Ni3Al in Pm-3m, Br trapped at a vacancy of Al, Br next to 12 Ni; r²SCAN (remark: run without spin, though r2SCAN would give the crystal moments; rough, from a coarse k-mesh); relaxation volume: 6.0 Å³